At the MACE-MPA-0 (machine-learned potential) level, Sr2HfZrO6 (strontium hafnium zirconium oxide) [Pmma] shows a cell volume per atom of 14.2 A^3/atom. According to DFT (PBEsol), HfZr2TiS8 (hafnium zirconium titanium sulfide) [Pmm2] has a formation energy from the elements of -1.23 eV/atom.